DFT results

We ran r2SCAN+rVV10 on pyridine adsorbed on fluorinated α-Al2O3(1-102), with 8.2 terminal F and 8.2 bridging F per nm² (coverage 0.82 per nm², intact) (remark: the surface is metastable, as it has a lower form; a bond of the surface opens) and found that its adsorption-induced deformation energy of the surface is 1.17 eV, its adsorbate deformation energy is 0.05 eV, its ΔE_int of the deformed adsorbate and slab is -3.84 eV and its E_c^nl contribution to E_ads is -0.30 eV.